Calculated properties

With r²SCAN, we obtain for RbBaLaWO6 in F-43m, no. 216 an atomic volume of 16.0 Å³/atom.